First-principles data

C4H2Cl2N4O2 [C2/c] was studied in r2SCAN+rVV10 shifted to the HSE06 gap, where its direct absorption onset at α = 1 μm⁻¹ equals 3.57 eV, its calculated absorption edge offset above E$_{g}$ equals 0.07 eV, its direct absorption onset at α = 10 μm⁻¹ equals 3.60 eV, its absorption coefficient at 589 nm from direct transitions equals 0.00 per μm and its maximum theoretical PV efficiency for a 0.5-micrometer-thick absorber (direct absorption only) equals 1.0 %.
Within r2SCAN+U shifted to the HSE06 gap, Na$_{2}$Ni$_{3}$Cl$_{8}$ [R-3m] is found to have a direct absorption onset at α = 1 μm⁻¹ of 4.63 eV, a calculated absorption edge offset above E$_{g}$ of 0.33 eV, a direct absorption onset at α = 10 μm⁻¹ of 4.81 eV, an absorption coefficient at 589 nm from direct transitions of 0.00 per μm and a maximum theoretical PV efficiency for a 0.5-micrometer-thick absorber (direct absorption only) of 0.0 %.
PrNdO2(CN2) [P3m1] was studied in r2SCAN shifted to the HSE06 gap (remark: 4f levels left out), where its direct absorption onset at α = 1 μm⁻¹ equals 5.35 eV, its calculated absorption edge offset above E$_{g}$ equals 0.41 eV, its direct absorption onset at α = 10 μm⁻¹ equals 5.74 eV, its absorption coefficient at 589 nm from direct transitions equals 0.00 per μm and its maximum theoretical PV efficiency for a 0.5-micrometer-thick absorber (direct absorption only) equals 0.0 %.
Within r2SCAN+rVV10 shifted to the HSE06 gap, KNpCl5 [C2/c] is found to have a direct absorption onset at α = 1 μm⁻¹ of 3.77 eV, a calculated absorption edge offset above E$_{g}$ of 0.44 eV, a direct absorption onset at α = 10 μm⁻¹ of 4.57 eV, an absorption coefficient at 589 nm from direct transitions of 0.00 per μm and a maximum theoretical PV efficiency for a 0.5-micrometer-thick absorber (direct absorption only) of 0.5 %.
BaPdO3 [C2/m] was studied in r2SCAN shifted to the HSE06 gap, where its direct absorption onset at α = 1 μm⁻¹ equals 3.67 eV, its calculated absorption edge offset above E$_{g}$ equals 0.46 eV, its direct absorption onset at α = 10 μm⁻¹ equals 3.94 eV, its absorption coefficient at 589 nm from direct transitions equals 0.00 per μm and its maximum theoretical PV efficiency for a 0.5-micrometer-thick absorber (direct absorption only) equals 0.7 %.
Within r2SCAN shifted to the HSE06 gap, Ba$_{2}$CaWO$_{6}$ (barium calcium tungstate) [R-3] is found to have a direct absorption onset at α = 1 μm⁻¹ of 4.73 eV, a calculated absorption edge offset above E$_{g}$ of 0.37 eV, a direct absorption onset at α = 10 μm⁻¹ of 4.88 eV, an absorption coefficient at 589 nm from direct transitions of 0.00 per μm and a maximum theoretical PV efficiency for a 0.5-micrometer-thick absorber (direct absorption only) of 0.0 %.
Ba$_{3}$Er$_{2}$O$_{5}$Cl$_{2}$ [I4/mmm] was studied in r2SCAN shifted to the HSE06 gap (remark: 4f levels left out), where its direct absorption onset at α = 1 μm⁻¹ equals 6.04 eV, its calculated absorption edge offset above E$_{g}$ equals 0.82 eV, its direct absorption onset at α = 10 μm⁻¹ equals 6.45 eV, its absorption coefficient at 589 nm from direct transitions equals 0.00 per μm and its maximum theoretical PV efficiency for a 0.5-micrometer-thick absorber (direct absorption only) equals 0.0 %.
Within r2SCAN shifted to the HSE06 gap+SOC, BiGa(SeO$_{3}$)$_{3}$ [P2$_{1}$2$_{1}$2$_{1}$] is found to have a direct absorption onset at α = 1 μm⁻¹ of 4.49 eV, a calculated absorption edge offset above E$_{g}$ of 0.02 eV, a direct absorption onset at α = 10 μm⁻¹ of 4.63 eV, an absorption coefficient at 589 nm from direct transitions of 0.00 per μm and a maximum theoretical PV efficiency for a 0.5-micrometer-thick absorber (direct absorption only) of 0.0 %.
LiMgPS4 [I-4] was studied in r2SCAN shifted to the HSE06 gap, where its direct absorption onset at α = 1 μm⁻¹ equals 4.34 eV, its calculated absorption edge offset above E$_{g}$ equals 0.48 eV, its direct absorption onset at α = 10 μm⁻¹ equals 5.29 eV, its absorption coefficient at 589 nm from direct transitions equals 0.00 per μm and its maximum theoretical PV efficiency for a 0.5-micrometer-thick absorber (direct absorption only) equals 0.0 %.
(H$_{3}$O)VF$_{6}$ [P-1] was studied in r2SCAN+rVV10 shifted to the HSE06 gap, where its direct absorption onset at α = 1 μm⁻¹ equals 5.09 eV, its calculated absorption edge offset above E$_{g}$ equals 0.06 eV, its direct absorption onset at α = 10 μm⁻¹ equals 5.20 eV, its absorption coefficient at 589 nm from direct transitions equals 0.00 per μm and its maximum theoretical PV efficiency for a 0.5-micrometer-thick absorber (direct absorption only) equals 0.0 %.
Within r2SCAN+rVV10 shifted to the HSE06 gap, MgCl2·10H2O [C2/m] is found to have a direct absorption onset at α = 1 μm⁻¹ of 6.62 eV, a calculated absorption edge offset above E$_{g}$ of 0.08 eV, a direct absorption onset at α = 10 μm⁻¹ of 7.61 eV, an absorption coefficient at 589 nm from direct transitions of 0.00 per μm and a maximum theoretical PV efficiency for a 0.5-micrometer-thick absorber (direct absorption only) of 0.0 %.
Within r2SCAN shifted to the HSE06 gap, M'-type lutetium tantalate is found to have a direct absorption onset at α = 1 μm⁻¹ of 6.13 eV, a calculated absorption edge offset above E$_{g}$ of 0.34 eV, a direct absorption onset at α = 10 μm⁻¹ of 6.23 eV, an absorption coefficient at 589 nm from direct transitions of 0.00 per μm and a maximum theoretical PV efficiency for a 0.5-micrometer-thick absorber (direct absorption only) of 0.0 %.
NaCu$_{2}$SbCl$_{6}$ [R-3] was studied in r2SCAN+rVV10 shifted to the HSE06 gap, where its direct absorption onset at α = 1 μm⁻¹ equals 3.51 eV, its calculated absorption edge offset above E$_{g}$ equals 0.28 eV, its direct absorption onset at α = 10 μm⁻¹ equals 3.69 eV, its absorption coefficient at 589 nm from direct transitions equals 0.00 per μm and its maximum theoretical PV efficiency for a 0.5-micrometer-thick absorber (direct absorption only) equals 1.1 %.
Ba$_{3}$ZrF$_{10}$ [Cmcm] was studied in r2SCAN shifted to the HSE06 gap, where its direct absorption onset at α = 1 μm⁻¹ equals 8.38 eV, its calculated absorption edge offset above E$_{g}$ equals 0.10 eV, its direct absorption onset at α = 10 μm⁻¹ equals 9.52 eV, its absorption coefficient at 589 nm from direct transitions equals 0.00 per μm and its maximum theoretical PV efficiency for a 0.5-micrometer-thick absorber (direct absorption only) equals 0.0 %.
Within r2SCAN shifted to the HSE06 gap, CaAl$_{2}$As$_{2}$O$_{7}$ [R32] is found to have a direct absorption onset at α = 1 μm⁻¹ of 5.66 eV, a calculated absorption edge offset above E$_{g}$ of 0.12 eV, a direct absorption onset at α = 10 μm⁻¹ of 5.67 eV, an absorption coefficient at 589 nm from direct transitions of 0.00 per μm and a maximum theoretical PV efficiency for a 0.5-micrometer-thick absorber (direct absorption only) of 0.0 %.
Within r2SCAN+U shifted to the HSE06 gap, MgVO$_{3}$ [Cmcm] is found to have a direct absorption onset at α = 1 μm⁻¹ of 4.35 eV, a calculated absorption edge offset above E$_{g}$ of 0.14 eV, a direct absorption onset at α = 10 μm⁻¹ of 4.53 eV, an absorption coefficient at 589 nm from direct transitions of 0.00 per μm and a maximum theoretical PV efficiency for a 0.5-micrometer-thick absorber (direct absorption only) of 0.0 %.
NaC$_{4}$N$_{3}$ (sodium tricyanomethanide) [P-1] was studied in r2SCAN shifted to the HSE06 gap, where its direct absorption onset at α = 1 μm⁻¹ equals 5.02 eV, its calculated absorption edge offset above E$_{g}$ equals 0.11 eV, its direct absorption onset at α = 10 μm⁻¹ equals 6.02 eV, its absorption coefficient at 589 nm from direct transitions equals 0.00 per μm and its maximum theoretical PV efficiency for a 0.5-micrometer-thick absorber (direct absorption only) equals 0.0 %.
Within r2SCAN+rVV10 shifted to the HSE06 gap, C$_{2}$H$_{6}$O$_{6}$Zn [P2$_{1}$/c] is found to have a direct absorption onset at α = 1 μm⁻¹ of 6.79 eV, a calculated absorption edge offset above E$_{g}$ of 0.26 eV, a direct absorption onset at α = 10 μm⁻¹ of 7.67 eV, an absorption coefficient at 589 nm from direct transitions of 0.00 per μm and a maximum theoretical PV efficiency for a 0.5-micrometer-thick absorber (direct absorption only) of 0.0 %.
Within r2SCAN shifted to the HSE06 gap, Ba$_{2}$CaH$_{6}$ [P-3m1] is found to have a direct absorption onset at α = 1 μm⁻¹ of 3.42 eV, a calculated absorption edge offset above E$_{g}$ of 0.37 eV, a direct absorption onset at α = 10 μm⁻¹ of 3.70 eV, an absorption coefficient at 589 nm from direct transitions of 0.00 per μm and a maximum theoretical PV efficiency for a 0.5-micrometer-thick absorber (direct absorption only) of 1.4 %.
Within r2SCAN shifted to the HSE06 gap+SOC, Bi$_{6}$MgO$_{7}$(PO$_{4}$)$_{2}$ [C2] is found to have a direct absorption onset at α = 1 μm⁻¹ of 4.00 eV, a calculated absorption edge offset above E$_{g}$ of 0.19 eV, a direct absorption onset at α = 10 μm⁻¹ of 4.52 eV, an absorption coefficient at 589 nm from direct transitions of 0.00 per μm and a maximum theoretical PV efficiency for a 0.5-micrometer-thick absorber (direct absorption only) of 0.1 %.
Mg$_{2}$ScNbO$_{6}$ [R3] was studied in r2SCAN shifted to the HSE06 gap, where its direct absorption onset at α = 1 μm⁻¹ equals 5.54 eV, its calculated absorption edge offset above E$_{g}$ equals 0.14 eV, its direct absorption onset at α = 10 μm⁻¹ equals 5.60 eV, its absorption coefficient at 589 nm from direct transitions equals 0.00 per μm and its maximum theoretical PV efficiency for a 0.5-micrometer-thick absorber (direct absorption only) equals 0.0 %.
Within r2SCAN shifted to the HSE06 gap, Ga2TiO5 [C2/c] is found to have a direct absorption onset at α = 1 μm⁻¹ of 4.29 eV, a calculated absorption edge offset above E$_{g}$ of 0.23 eV, a direct absorption onset at α = 10 μm⁻¹ of 4.68 eV, an absorption coefficient at 589 nm from direct transitions of 0.00 per μm and a maximum theoretical PV efficiency for a 0.5-micrometer-thick absorber (direct absorption only) of 0.0 %.
C$_{6}$H$_{6}$N$_{2}$O$_{5}$ [P-1] was studied in r2SCAN+rVV10 shifted to the HSE06 gap, where its direct absorption onset at α = 1 μm⁻¹ equals 3.90 eV, its calculated absorption edge offset above E$_{g}$ equals 0.05 eV, its direct absorption onset at α = 10 μm⁻¹ equals 5.23 eV, its absorption coefficient at 589 nm from direct transitions equals 0.00 per μm and its maximum theoretical PV efficiency for a 0.5-micrometer-thick absorber (direct absorption only) equals 0.1 %.
Within r2SCAN+rVV10 shifted to the HSE06 gap, RbTbSeS [R3m] (remark: 4f levels left out) is found to have a direct absorption onset at α = 1 μm⁻¹ of 3.57 eV, a calculated absorption edge offset above E$_{g}$ of 0.75 eV, a direct absorption onset at α = 10 μm⁻¹ of 3.69 eV, an absorption coefficient at 589 nm from direct transitions of 0.00 per μm and a maximum theoretical PV efficiency for a 0.5-micrometer-thick absorber (direct absorption only) of 0.7 %.